DFT results

compound & theory & remark & Si-H distance in the transition state (breaking bond) [Å] & magnitude of the transition state's imaginary frequency (rigid slab) [cm-1] & net Bader charge on the adsorbate in the transition state [e] & zero-point correction to the forward barrier [eV] \\
\hline
H atom transfer from adsorbed SiHI3 to the Si-terminated CoSi2(111) surface, leaving SiI3* & rev-vdW-DF2 & the saddle is mainly another motion than the bond's breaking & 1.62 & 133 & -0.07 & -0.07 \\